r²SCAN+rVV10 run on tetragonal VCr₂Mn₃(110) surface (P4/mmm, #123), t_film = 9.9 Å finished: work function = 4.90 eV
v2-sregTM run on Ag3In (I4/mmm), (100) surface, 8.3 Å film finished: work function = 4.33 eV
r²SCAN run on tetragonal FeRhPd(100) surface (P4/nmm, #129), t_film = 6.7 Å finished: work function = 4.24 eV
HSE06 run on orthorhombic Ca₂AgN(001) surface (Cmcm, #63), t_film = 9.8 Å finished: work function = 2.64 eV
HSEsol run on Pd₅Sn, thin film exposing the (110) face, around 9 Å thick, {111} surface in the parent cubic setting, substitutional Cu on the outermost Pd sites finished: work function = 4.68 eV
r²SCAN run on tetragonal Ag₂CuSbTe₄(100) surface (I4̄2m, #121), t_film = 9.3 Å finished: work function = 4.95 eV
HSE06 run on tetragonal HfPtNiZn(100) surface (I4̄m2, #119), t_film = 4.0 Å finished: work function = 4.17 eV
r²SCAN+D3(BJ)-ATM+SOC run on tetragonal Pt₄Au₅(110) surface (I4/mmm, #139), t_film = 12.1 Å finished: work function = 5.60 eV
mBEEF run on Ti3Ni2 (P4/mmm), (110) surface, 8.4 Å film finished: work function = 3.94 eV
optPBE-vdW run on Au3AgZn4 (R-3m), (11-20) surface, 11.0 Å film finished: work function = 4.83 eV
r²SCAN+SOC run on monoclinic CoNi₂Se₄(001) surface (C2/m, #12), t_film = 10.6 Å finished: work function = 5.34 eV
HSE12s run on BaAuNiSn₂, thin film exposing the (100) face, film thickness ~9 Å, plane indexed on the ordered lattice finished: work function = 3.77 eV
PBEsol run on Sc5Sb4Te (I4/m), (001) surface, 5.8 Å film finished: work function = 4.07 eV
r²SCAN run on Ta3VN4 (P-6m2), (11-20) surface, 5.8 Å film finished: work function = 4.29 eV
r²SCAN run on Mg4Y3Cu2 (C2/m), (100) surface, 7.7 Å film finished: work function = 3.53 eV
r²SCAN run on tetragonal BaMg₂Si₂(100) surface (I4/mmm, #139), t_film = 13.8 Å finished: work function = 3.14 eV
PBEsol run on rhombohedral MgLaPt₄Al₂(112̄0) surface (R3̄m, #166), t_film = 4.3 Å finished: work function = 4.17 eV
HSE06 run on rhombohedral Ni₆ZnGa₈(101̄1) surface (R3̄, #148), t_film = 11.1 Å finished: work function = 4.51 eV
r²SCAN+SOC run on NbMo₂Se₄Te₂, neutral molybdenum vacancy (V_{Mo}) (next to 6 Se) in a sheet, cell size N_atoms = 27 finished: work function = 5.12 eV
r²SCAN run on tetragonal NiCuIn₄(101) surface (P4/mmm, #123), t_film = 3.6 Å (remark: doubtful) finished: work function = 4.10 eV
optPBE-vdW run on orthorhombic Y₃Ir(010) surface (Pnma, #62), t_film = 4.6 Å finished: work function = 2.95 eV
r²SCAN+SOC run on HfTaAu (P4/nmm), (100) surface, 6.9 Å film finished: work function = 3.81 eV
HSE06 run on rhombohedral In₆Al₇(101̄1) surface (R3̄m, #166), t_film = 14.3 Å finished: work function = 4.10 eV
rVV10 run on tetragonal CaRh₂Si₂(100) surface (I4/mmm, #139), t_film = 8.1 Å finished: work function = 4.34 eV